At the MACE-MPA-0 (machine-learned potential) level, SnZnO$_{3}$ in Pca2$_{1}$ shows a lowest optical phonon at the zone centre (negative if imaginary) of 66.77 cm⁻¹.
According to r²SCAN, Sn$_{8}$Cu$_{5}$Au$_{3}$ in Pm (+1% uniaxial strain parallel to [001]) has a calculated band gap of 0.00 eV.